With PET-OMAD-S (machine-learned potential), we obtain for HfNbSi4 in F222, orthorhombic a shear modulus (Hill average) of 106.5 GPa, a Young's modulus (Hill average) of 257.6 GPa, a Poisson's ratio (Hill average) of 0.210, a longitudinal speed of sound in a polycrystal of 6.413 km/s, a transverse speed of sound in a polycrystal of 3.887 km/s and an elastic Debye temperature of 517.8 K.
Calculations on a sheet of Re2SeS3 with PET-OMat-S (machine-learned potential) yield an energy of formation of -0.34 eV/atom.
With GGA-PBE, we obtain for ZrPtSi in F-43m a lowest optical phonon at the zone centre (negative if imaginary) of 205.1 cm⁻¹.
Calculations on ordered Sn0.25Ge0.125Si0.625 in R3m, rhombohedral with GFN1-xTB (tight binding) yield a shear modulus (Hill average) of 28.41 GPa and a Young's modulus (Hill average) of 75.04 GPa.